DFT results

Calculations on the vacancy–vacancy complex (V_Sc–V_O) in C-type Sc2O3 with HSE06 yield a binding energy (positive if they attract) (Fermi level at mid-gap) of 2.56 eV, a binding energy (positive if they attract) (Fermi level at the conduction band's bottom) of -0.09 eV and a binding energy (positive if they attract) (between neutral defects) of 6.24 eV.

With HSE06, we obtain for the vacancy–S complex (V_Ga–S_O) in β-Ga2O3 (C2/m) (remark: S_O–v_Ga can rearrange into a lower defect; v_Ga can rearrange into a lower defect) a binding energy (positive if they attract) (S_O(0) + v_Ga(0) → S_O–v_Ga(0)) of 4.09 eV, a binding energy (positive if they attract) (S_O(0) + v_Ga(-1) → S_O–v_Ga(-1)) of 2.53 eV and a binding energy (positive if they attract) (S_O(0) + v_Ga(-3) → S_O–v_Ga(-3)) of 0.64 eV.